First-principles data

Cd2PI (space group P3m1) by PET-OMAD-S (machine-learned potential) => lowest Γ-point phonon frequency excluding acoustic modes (imaginary reported as negative) 45.17 cm⁻¹
ordered Zn0.5Cd0.5Te (space group P-4m2), +3.6% equibiaxial strain in (001) by r²SCAN => lowest Γ-point phonon frequency excluding acoustic modes (imaginary reported as negative) 47.31 cm⁻¹
CdCl2-type CoCl2, [11-20] axis strained by +1.6%, remaining dimensions unchanged by vdW-DF-cx => lowest Γ-point phonon frequency excluding acoustic modes (imaginary reported as negative) 160.3 cm⁻¹
intermetallic Mo3Ni (space group Pm-3m) by PBEsol => lowest Γ-point phonon frequency excluding acoustic modes (imaginary reported as negative) 189.9 cm⁻¹
Ga3Al2N2Sb3 (space group Cm) by PET-OMat-S (machine-learned potential) => lowest Γ-point phonon frequency excluding acoustic modes (imaginary reported as negative) 48.22 cm⁻¹
tantalum phosphide TaP (space group I41md) by PET-OMAD-S (machine-learned potential) => lowest Γ-point phonon frequency excluding acoustic modes (imaginary reported as negative) 134.4 cm⁻¹
intermetallic Fe2RhCoAl4 (space group P4/mmm) by SevenNet-l3i5 (machine-learned potential) => lowest Γ-point phonon frequency excluding acoustic modes (imaginary reported as negative) 146.0 cm⁻¹
Cd4P2Se (space group P-6m2) by PET-OMAD-S (machine-learned potential) => lowest Γ-point phonon frequency excluding acoustic modes (imaginary reported as negative) -67.34 cm⁻¹
Cs2RbPb3I9 (space group P-3m1) by PET-OMAD-S (machine-learned potential) => lowest Γ-point phonon frequency excluding acoustic modes (imaginary reported as negative) -26.62 cm⁻¹
InBP2 (space group P-4m2) by PET-OMAD-S (machine-learned potential) => lowest Γ-point phonon frequency excluding acoustic modes (imaginary reported as negative) 131.6 cm⁻¹
ordered In0.5Al0.5P0.5As0.5 (space group R3m), +1% equibiaxial strain in (0001) by PET-OMat-S (machine-learned potential) => lowest Γ-point phonon frequency excluding acoustic modes (imaginary reported as negative) 66.57 cm⁻¹
ordered Ga0.5Al0.5P (space group P3m1), lattice parameters set to GaAlAs2 values by PBEsol => lowest Γ-point phonon frequency excluding acoustic modes (imaginary reported as negative) 99.66 cm⁻¹
scandium thallium carbide ScTl3C3 (space group P63/mmc) by PBE => lowest Γ-point phonon frequency excluding acoustic modes (imaginary reported as negative) -195.9 cm⁻¹
wurtzite BP (space group P63mc) by PET-MAD-S 1.6 (machine-learned potential) => lowest Γ-point phonon frequency excluding acoustic modes (imaginary reported as negative) 228.8 cm⁻¹
BeSiN2 (space group P-6m2) by PBE (remark: doubtful) => lowest Γ-point phonon frequency excluding acoustic modes (imaginary reported as negative) -450.1 cm⁻¹
cerium palladium phosphide CePd2P2 (space group I4/mmm) by PBE => lowest Γ-point phonon frequency excluding acoustic modes (imaginary reported as negative) 77.06 cm⁻¹
In2B3As5 (space group Imm2) by PET-OMAD-S (machine-learned potential) => lowest Γ-point phonon frequency excluding acoustic modes (imaginary reported as negative) 59.83 cm⁻¹
Zn6SSe3Te2 (space group P3m1) by Stillinger-Weber (force field) => lowest Γ-point phonon frequency excluding acoustic modes (imaginary reported as negative) 35.85 cm⁻¹
Ba3NSb (space group Pm-3m), lattice parameters set to Sr3NSb values by r²SCAN => lowest Γ-point phonon frequency excluding acoustic modes (imaginary reported as negative) -295.9 cm⁻¹
4H-Ag by GFN1-xTB (tight binding) => lowest Γ-point phonon frequency excluding acoustic modes (imaginary reported as negative) 44.53 cm⁻¹
rock salt SrTe (space group Fm-3m), -1.2% equibiaxial strain in (111) by PBEsol => lowest Γ-point phonon frequency excluding acoustic modes (imaginary reported as negative) 121.9 cm⁻¹, mean clamped-ion dielectric constant 6.264, directionally averaged long-wavelength refractive index 2.503, extraordinary minus ordinary refractive index 0.006; vs expt.: unstrained SrTe (Fm-3m): refractive index 2.408 (at 589 nm)
ruthenium nickel silicide RuNiSi (space group F-43m) by LDA => lowest Γ-point phonon frequency excluding acoustic modes (imaginary reported as negative) 227.0 cm⁻¹
w-InN, -1.2% equibiaxial strain in (0001) by GFN1-xTB (tight binding) => lowest Γ-point phonon frequency excluding acoustic modes (imaginary reported as negative) 67.89 cm⁻¹
hafnium silver carbide HfAg3C (space group Pm-3m) by PBEsol => lowest Γ-point phonon frequency excluding acoustic modes (imaginary reported as negative) 18.45 cm⁻¹